SiO2 on Si(110), Si atom (bonded to 3 Si at 2.35 to 2.41 Å; 2.1 Å from the defect's centre; 8.7 Å into the Si from the interface) at a Si vacancy (charge -1; spin moment 1 μB; 8.6 Å into the Si from the interface) in a stack; r2SCAN ΔSCF on HSE06 geometries (remark: atoms' shifts narrowly missed their lab check; one small model of the interface; the mean of any spin-split line; the frozen core made Si's shifts 12% too large in test molecules); Si 2p binding energy shift with respect to the average in the interior of defect-free silicon -0.99 eV